{"formula": "Ti3MoCu3", "sg": "R3m", "xc": "EAM (force field)", "remark": "without LO-TO splitting", "ω_max(Γ) [1/cm]": 272}